Crystal & System & Theory & Remark & Electronic energy of the quartet relative to the doublet [eV] \\
\hline
gaseous NiF(acac)⁺ & doublet, cation of: (acetylacetonato)fluoronickel & PBE0-D3(BJ)//ωB97X-D3(BJ) & a ground state's spin is unsure & 0.00 \\